Formula; Symmetry; Case; Method; Surface energy [J/m²]
cubic Al₄HfCSe₆; F4̄3m; (111) surface plane; r2SCAN meta-GGA; 0.8
hexagonal Ba₃Pt₇Ag₈; P6̄2m; (303̄1) surface plane; r2SCAN meta-GGA; 1.1
trigonal Ba₈Hf₃Ta₄O₂₄; P3̄m1; (0001) surface plane; r2SCAN meta-GGA; 0.7
orthorhombic NdErNi; Cmcm; (010) surface plane, nonmagnetic calculation; r2SCAN meta-GGA; 0.8